Computed values

Task: estimate the PBEsol on r2SCAN+rVV10 geometries result for an m-ZrO2 (001) slab in vacuum (P21/c, 6 cation layers) (2×1 surface cell, unpassivated, 2 N substituting O plus 1 O vacancy per 54 Å² cell, dopants in the outermost cation layer) (remark: the same calculation in r2SCAN+rVV10 missed its lab check; the doped film is only metastable with the dopants in the middle).
Answer: dopant segregation energy with respect to the film centre (negative if favourable) -0.534 eV per N

Task: estimate the binary-encounter-Bethe (BEB) theory on G0W0 levels//ωB97X-D3(BJ) result for gaseous TaCl4(OSiH3) (name: tetrachloro(siloxo)tantalum) (remark: not checked against measurements).
Answer: Maxwell-averaged electron ionisation rate coefficient ⟨σv⟩ at Te = 2 eV 4e-16 m³/s, Maxwell-averaged electron ionisation rate coefficient ⟨σv⟩ at Te = 3 eV 4.1e-15 m³/s, Maxwell-averaged electron ionisation rate coefficient ⟨σv⟩ at Te = 5 eV 3e-14 m³/s and Maxwell-averaged electron ionisation rate coefficient ⟨σv⟩ at Te = 10 eV 1.6e-13 m³/s

Task: estimate the RPBE on rescaled rev-vdW-DF2 geometries result for a single Nb-for-Si substitution in the terminating Si plane of NbSi2(10-12) (remark: the same calculation in rev-vdW-DF2 missed its lab check on pure metals).
Answer: substitution energy of Nb for Si relative to bulk Nb and bulk Si 1.74 eV and ΔE_seg (this site minus the equivalent site at 4.1 Å depth) -0.08 eV

Q: What does r2SCAN+rVV10 give for the removal of one surface atom as GeCl4(g) on Ge(100)-(2×1):H (one H on each dimer atom) after adsorbing 4.7 HCl per nm² (surface unit cell of 1.28 nm²) (remark: not checked against measurements; a rebuilt layer, which a real surface needn't reach; an upper bound)?
A: The E_rem, lowest value among the sites found, any ligands sourced from the surface is 2.71 eV.

Q: What does r²SCAN give for the C–O complex (C_i–O_i) in 4H-SiC (4H phase, q = -2, C lattice site with 4 C–Si distances of 1.88–1.90 Å)?
A: The Bader charge of one C atom 2.4 Å from the defect center is -2.67 e, the partial charge q from Bader analysis of one Si atom 2.5 Å away from the defect center, the lower in signed value of 2 types there is 2.70 e, the net Bader charge of one silicon atom located 2.5 Å from the center of the defect, for the higher-valued of 2 kinds of site there is 2.76 e, the Bader charge of one C atom 2.6 Å from the defect center is -2.68 e, the Bader charge of one C atom 2.8 Å from the defect center is -2.73 e and the Bader charge of one C atom 3.1 Å from the defect center is -2.70 e.

Task: estimate the r²SCAN result for a Ga atom (neighbours O at 1.80, 1.85, 1.88 and 1.90 Å; nearest metal Zn at 3.07 Å; 2.41 Å from the defect) at interstitial H (charge +1; as a hydroxyl; nearest metals Ga at 2.4 Å, Zn at 2.4 Å, Zn at 2.5 Å, Ga at 2.6 Å and Zn at 2.7 Å) in amorphous ternary oxide containing gallium and zinc in a mole ratio of 1 to 5 (remark: not checked against measurements; a learned potential made the glass; without the cell's charged background, about 0.2 eV higher per unit of positive charge; with the core hole its sign may differ).
Answer: Ga 1s binding energy shift in the initial-state approximation, relative to the Ga mean in the pristine film 0.31 eV and initial-state Ga 1s core-level binding energy shift relative to the same atom in the defect-free structure 0.33 eV

Q: What does ωB97M-V/SMD//B3LYP-D4 give for the wet-etch step in which water cleaves the Y-O bond of Y(OH)2(H2O)-OSi(OH)3 (cluster model of Y silicate) (hydrolyzed in pure water, 3 more waters included explicitly) (remark: this method missed its lab check; includes the metal's uptake of water; the metal may hold too few waters; forms with a further bridge, which can be much lower, were left out)?
A: The activation free energy ΔG‡ for breaking the Y-O bond at 25 °C (referenced to infinitely separated reactants) is -13.5 kJ/mol.

Task: estimate the r²SCAN result for an O atom (bonded to 1 In, 1 Ga and 2 Zn at 1.89 to 2.28 Å) in amorphous InGaZnO_x (In/Ga/Zn molar ratio 2/1/3) (non-defective cell, melt-quench realization 4) (remark: such values missed their lab check; a learned potential made the glass; the sign means little, as η is near 1).
Answer: ¹⁷O C_Q 2.23 MHz and ηQ 1

Task: estimate the r2SCAN+rVV10 result for wurtzite AlN with Sr on 25% of the cation sites and Hf on 25% of the cation sites (stress-free, one quasi-random Al24Sr12Hf12N48 cell, uniform polarization reversal through the layered hexagonal structure) (remark: this method missed its lab check; real films switch at far lower fields).
Answer: theoretical intrinsic coercivity from the steepest slope of the polarization-reversal path, forward 32.8 MV/cm and intrinsic coercive field from the maximum slope of the switching path, backward 20.7 MV/cm

Task: estimate the LDA on r2SCAN+rVV10 geometries result for a free-standing (111) film of 6 cation layers cut from polar orthorhombic (Pca21) ZrO2 (polar axis c, with 1 × (OH⁻ added on the positive face and H⁺ added on the negative face), doped with 1 Al for Zr and 1 interstitial H per 46 Å² cell, dopants in the middle layers) (remark: not checked against measurements; sensitive to the arrangement of H; its sign can depend on which middle layer the dopants took).
Answer: vacuum-level step change ΔΔE_vac (doped minus undoped, positive minus negative side of the polarisation) -0.14 eV

Task: estimate the HSE06 ΔSCF on r2SCAN geometries result for the Mg–Sn complex (Mg_In–Sn_In) in bixbyite In2O3 (charge 0, on the In site with 6 O at 2.13 to 2.23 Å and the In site with 6 O at 2.18 Å, atom: O with 1 Sn at 2.07 Å, 2 In at 2.15 to 2.23 Å and 1 Mg at 2.30 Å, 2.1 Å from the defect) (remark: such values missed their lab check).
Answer: binding-energy shift of the O 1s photoemission peak from its position in the defect-free material 0.02 eV

Q: What does r2SCAN+rVV10 give for a bilayer of ZrSSe (Se-Zr-S from the bottom) on GaSe in AbbA BaC stacking (sites lettered from the bottom, anions in capitals, strained to a common lattice) (remark: not checked against measurements)?
A: The vacuum-aligned VBM (upper-side vacuum as zero, at 0.18 of the Γ-to-K path) is -5.915 eV, the share of the VBM partial charge density in layer 1 from the bottom is 88 %, the share of the VBM partial charge density in layer 2 from the bottom is 12 %, the M-point conduction-band minimum (CBM) measured from the upper-surface vacuum level is -5.128 eV, the fraction of the CBM probability density in layer 1 from the bottom is 0.00 % and the fraction of the CBM probability density in layer 2 from the bottom is 100 %.

Task: estimate the r2SCAN+rVV10 result for a C atom (bonded to 3 F, and to Ru of the surface) of intact adsorbed CF3 on Ru(0001), with a quarter layer of O in hcp hollows (2×2) (coverage 0.99 per nm²).
Answer: interatomic distance between bonded C and F atoms 1.37 angstrom, C–Ru bond length to the surface 2.12 angstrom and z − z(top heavy atom of the adsorbate-free surface) 0.9 angstrom

Task: estimate the ωB97M-V/SMD//B3LYP-D4 result for the Si-H bond of Si(SiH3)2F-H, a cluster model of Si, cleaved in water by OH⁻ with N(CH3)4⁺ (associative route in 1 M pre-associated etchant with 3 extra explicit solvent waters) (remark: this method missed its lab check).
Answer: activation free energy at 25 °C (largest rise from the reactants or any earlier minimum) 53.1 kJ/mol and log10 of the pseudo-first-order Eyring rate constant per bond in s⁻¹ at 25 °C and 1 mol/L preassociated etchant 3.5

Q: What does r²SCAN give for a Zn atom (bonded to 5 O; 2.66 Å from the defect) at interstitial H (charge +1; as a hydroxyl; nearest metals Zn at 2.3 Å, Ga at 2.5 Å, Ga at 2.6 Å, Zn at 2.7 Å and Ga at 3.1 Å) in amorphous InGaZnO_x (In/Ga/Zn molar ratio 1/3/6) (remark: not checked against measurements; a learned potential made the glass; without the cell's charged background, about 0.2 eV higher per unit of positive charge; with the core hole its sign may differ)?
A: The Zn 1s binding energy shift in the initial-state approximation, relative to the Zn mean in the pristine film is 0.37 eV and the initial-state Zn 1s core-level binding energy shift relative to the same atom in the defect-free structure is 0.40 eV.

Task: estimate the harmonic transition-state theory on RPBE//rev-vdW-DF2 result for dissociation of adsorbed Rh(CH2CHCH) into Rh* and CH2CHCH* on Rh(100).
Answer: log₁₀ of the forward rate constant kf (s⁻¹) at 200 °C 8.9, log₁₀ of the forward rate constant kf (s⁻¹) at 300 °C 9.6, log₁₀ of the forward rate constant kf (s⁻¹) at 400 °C 10.1 and lg(k_rev/s⁻¹) at 300 °C, site-normalised, unit coverages 9.9